DFT results

Formula & Symmetry & Case & Functional & Result \\
\hline
CoPd7Si2 & I4/mmm, no. 139 & - & MACE-MPA-0 (machine-learned potential) & C44 55.83 GPa; VRH Poisson's ratio 0.330; speed of sound (longitudinal, polycrystalline) 4.907 km s⁻¹; isotropic aggregate V_S 2.473 km s⁻¹; Debye temperature from elastic wave velocities 333.1 K \\
La12AlSn3 & P4/mmm, no. 123 & - & MACE-MPA-0 (machine-learned potential) & C44 30.95 GPa; VRH Poisson's ratio 0.244; speed of sound (longitudinal, polycrystalline) 3.219 km s⁻¹; isotropic aggregate V_S 1.873 km s⁻¹; Debye temperature from elastic wave velocities 195.2 K \\
CdNbPt2 & P4/mmm, no. 123 & - & PET-OMAD-S (machine-learned potential) & C44 73.94 GPa; VRH Poisson's ratio 0.335; speed of sound (longitudinal, polycrystalline) 4.028 km s⁻¹; isotropic aggregate V_S 2.006 km s⁻¹; Debye temperature from elastic wave velocities 263.8 K \\
SnCd2S2Se & I4mm, no. 107 & - & MACE-MPA-0 (machine-learned potential) & C44 17.36 GPa; VRH Poisson's ratio 0.321; speed of sound (longitudinal, polycrystalline) 3.765 km s⁻¹; isotropic aggregate V_S 1.933 km s⁻¹; Debye temperature from elastic wave velocities 225.8 K \\
delta-TaN & Fm-3m & - & PBEsol & C44 64.07 GPa; VRH Poisson's ratio 0.338; speed of sound (longitudinal, polycrystalline) 5.867 km s⁻¹; isotropic aggregate V_S 2.901 km s⁻¹; Debye temperature from elastic wave velocities 443.2 K \\
PtRu & R-3m, no. 166 & - & SevenNet-l3i5 (machine-learned potential) & C44 66.48 GPa; VRH Poisson's ratio 0.386; speed of sound (longitudinal, polycrystalline) 4.753 km s⁻¹; isotropic aggregate V_S 2.046 km s⁻¹; Debye temperature from elastic wave velocities 280.3 K \\
Sc4ZrFe5 & P4/mmm, no. 123 & at 6 GPa & PET-OMat-S (machine-learned potential) & C44 42.82 GPa; VRH Poisson's ratio 0.356; speed of sound (longitudinal, polycrystalline) 6.001 km s⁻¹; isotropic aggregate V_S 2.841 km s⁻¹; Debye temperature from elastic wave velocities 388.8 K \\
Sc6Ag2Ga3Sn & I4mm & - & MACE-MPA-0 (machine-learned potential) & C44 43.46 GPa; VRH Poisson's ratio 0.356; speed of sound (longitudinal, polycrystalline) 4.160 km s⁻¹; isotropic aggregate V_S 1.967 km s⁻¹; Debye temperature from elastic wave velocities 242.8 K \\
Hg5ZnS4Te2 & P3m1 & - & GAM & C44 11.74 GPa; VRH Poisson's ratio 0.369; speed of sound (longitudinal, polycrystalline) 2.758 km s⁻¹; isotropic aggregate V_S 1.258 km s⁻¹; Debye temperature from elastic wave velocities 135.1 K \\
ZrGeO4 & R-3m & - & rigid-ion Morse (force field) & C44 251.0 GPa; VRH Poisson's ratio 0.369; speed of sound (longitudinal, polycrystalline) 7.911 km s⁻¹; isotropic aggregate V_S 3.603 km s⁻¹; Debye temperature from elastic wave velocities 560.2 K \\
Ti5Ru3 & P4/mmm, no. 123 & - & PET-OMAD-S (machine-learned potential) & C44 77.05 GPa; VRH Poisson's ratio 0.280; speed of sound (longitudinal, polycrystalline) 6.039 km s⁻¹; isotropic aggregate V_S 3.339 km s⁻¹; Debye temperature from elastic wave velocities 453.3 K \\
In4BSb2As3 & R3m, no. 160 & - & PET-OMAD-S (machine-learned potential) & C44 20.69 GPa; VRH Poisson's ratio 0.354; Vickers hardness H_V from an empirical formula 2.518 GPa; speed of sound (longitudinal, polycrystalline) 3.628 km s⁻¹; isotropic aggregate V_S 1.723 km s⁻¹; Debye temperature from elastic wave velocities 190.6 K \\
Ta2CrCu & P4/mmm, no. 123 & - & PET-OMat-S (machine-learned potential) & C44 58.60 GPa; VRH Poisson's ratio 0.353; speed of sound (longitudinal, polycrystalline) 4.643 km s⁻¹; isotropic aggregate V_S 2.211 km s⁻¹; Debye temperature from elastic wave velocities 300.0 K \\
CdBe4SSe4 & R3m, no. 160 & - & PET-OMat-S (machine-learned potential) & C44 31.98 GPa; VRH Poisson's ratio 0.256; speed of sound (longitudinal, polycrystalline) 5.152 km s⁻¹; isotropic aggregate V_S 2.950 km s⁻¹; Debye temperature from elastic wave velocities 366.4 K \\
Co4Cu3 & R-3m, no. 166 & - & EAM (force field) & C44 49.00 GPa; VRH Poisson's ratio 0.320; speed of sound (longitudinal, polycrystalline) 5.019 km s⁻¹; isotropic aggregate V_S 2.580 km s⁻¹; Debye temperature from elastic wave velocities 381.8 K \\
YPt2Si & P6_3/mmc, no. 194 & - & PET-OMat-S (machine-learned potential) & C44 59.83 GPa; VRH Poisson's ratio 0.335; speed of sound (longitudinal, polycrystalline) 4.204 km s⁻¹; isotropic aggregate V_S 2.092 km s⁻¹; Debye temperature from elastic wave velocities 264.6 K \\